First-principles data

According to HSE06 hybrid DFT, ZnCuTiMg (F-43m, No. 216) (at 5 GPa) has a D(E) averaged from about 0.2 eV below to about 0.2 eV above E_F of 0.403 states/eV per atom and an average v_F of 5.641 10⁵ m/s.
At the r2SCAN meta-GGA level, Al4Ir5Ge (P4/mmm, No. 123) (+2% uniaxial strain along [110], other dimensions held) (remark: doubtful) shows a D(E) averaged from about 0.2 eV below to about 0.2 eV above E_F of 0.309 states/eV per atom.
At the AM05 level, SnCd4S5 (I4/mmm, No. 139) shows a D(E) averaged from about 0.2 eV below to about 0.2 eV above E_F of 0.111 states/eV per atom.
According to r2SCAN meta-GGA, LaPdSn (P-62m) (+1.5% uniaxial strain along [11-20]) has a D(E) averaged from about 0.2 eV below to about 0.2 eV above E_F of 0.268 states/eV per atom, a total energy per atom referenced to zero strain of 1.539 meV per atom and a stress along the uniaxial loading direction (positive for tension) of 1.398 GPa.
According to DFT-LDA, NbSi2 (Cmcm) (+1.2% biaxial strain in the (001) plane) has a D(E) averaged from about 0.2 eV below to about 0.2 eV above E_F of 0.431 states/eV per atom.
According to rVV10, titanium triselenide (TiSe3) (P21/m, No. 11) (+2.4% shear strain between [010] and [100]) has a D(E) averaged from about 0.2 eV below to about 0.2 eV above E_F of 0.192 states/eV per atom, a total energy per atom referenced to zero strain of 0.759 meV per atom and a stress in shear of 0.475 GPa.
According to r2SCAN meta-GGA, Al3Cu2 (P-3m1, No. 164) (+1% uniaxial strain along [11-20]) has a D(E) averaged from about 0.2 eV below to about 0.2 eV above E_F of 0.212 states/eV per atom, a total energy per atom referenced to zero strain of 0.773 meV per atom and a stress along the uniaxial loading direction (positive for tension) of 1.668 GPa.
At the r2SCAN meta-GGA level, AuLuGe (P63mc, No. 186) (+2% uniaxial strain along [1-100]) (remark: doubtful: the average over energy may be far from the value at the Fermi level itself, and can even change the other way) shows a D(E) averaged from about 0.2 eV below to about 0.2 eV above E_F of 0.157 states/eV per atom.